First-principles data

Task: estimate the r2SCAN result for a neutral Pd vacancy in Sr2Pd3Ge in R-3m (24-atom cell, from the pure elements).
Answer: formation energy 1.56 eV

Q: What does r2SCAN give for a neutral Mg_{i} center in Ba1 Mg11 Zn1 in C2/m, monoclinic (relative to the pure elements, supercell of 52 atoms)?
A: The formation energy is 1.15 eV.

Q: What does PET-MAD-S 1.6 (machine-learned potential) give for a neutral C vacancy (next to 1 Mo, 2 W and 3 Zr) in Zr2WMoC4 in P2/m (32-atom cell, from the pure elements)?
A: The formation energy is -0.07 eV.

Task: estimate the r2SCAN+SOC result for a neutral V_{In} center (site 4 of 5) in As2 Ga2 In5 Sb5 in R3m, rhombohedral (relative to the pure elements, supercell of 42 atoms) (remark: doubtful: it includes the strain energy of another functional's geometry).
Answer: formation energy 2.44 eV

Task: estimate the MACE-MPA-0 (machine-learned potential) result for a neutral V_{Mo} center (site 2 of 5) in ordered W0.75Mo1.25N in Pmm2, orthorhombic (relative to the pure elements, supercell of 24 atoms).
Answer: formation energy 1.10 eV

Q: What does PBEsol give for a neutral N_{i} center in Mn1 Ni4 P3 Y2 in P-4m2, tetragonal (relative to the pure elements, supercell of 40 atoms)?
A: The formation energy is 0.86 eV.

Task: estimate the r2SCAN result for a neutral Sn vacancy (site 2 of 2) in SnGe5 in Cm (36-atom cell, Ge-rich).
Answer: formation energy 2.54 eV

Task: estimate the SevenNet-l3i5 (machine-learned potential) result for a neutral Ba_{Y} center in Ba1 Ge2 Y1 Zn2 in P6_3/mmc, hexagonal (relative to the pure elements, supercell of 36 atoms).
Answer: formation energy 1.15 eV

Task: estimate the HSE06 result for a neutral V_{Ru} center (13-fold site) in Ge2 Nb1 Ru3 in P4/mmm, tetragonal (relative to the pure elements, supercell of 24 atoms) (remark: doubtful: it includes the strain energy of another functional's geometry).
Answer: formation energy 2.18 eV

Q: What does r2SCAN give for a neutral Ga_{Ge} center in Ga1 Ge1 Y1 in P3m1, trigonal (relative to the pure elements, supercell of 24 atoms)?
A: The formation energy is -0.23 eV.

Q: What does r2SCAN give for a neutral Pt vacancy (site 4 of 4) in Pt8PdAl2 in P-1 (33-atom cell, from the pure elements)?
A: The formation energy is 1.30 eV.

Task: estimate the r2SCAN result for a neutral In_{Br} center (4-fold site) in Br2 Cl1 In1 Sr1 in P2_1/m, monoclinic (relative to the pure elements, supercell of 30 atoms) (remark: doubtful: the cell, or its vacuum, may be too small for this result).
Answer: formation energy 3.59 eV